Ir7 Ta1 (Fm-3m, cubic) was studied in RPA@r²SCAN, where its formation enthalpy equals -0.34 eV atom⁻¹.
Within r²SCAN, Hf1 Nb1 Te4 (P-3m1, trigonal) (remark: doubtful: it includes the strain energy of another functional's geometry) is found to have a formation enthalpy of -0.72 eV atom⁻¹.
Within r²SCAN, Ge1 Mn1 Sn1 (I4mm, tetragonal) is found to have a formation enthalpy of 0.18 eV atom⁻¹.
Within PET-MAD-S 1.6 (machine-learned potential), Hf2C (P-3m1) is found to have a formation enthalpy of -0.77 eV atom⁻¹.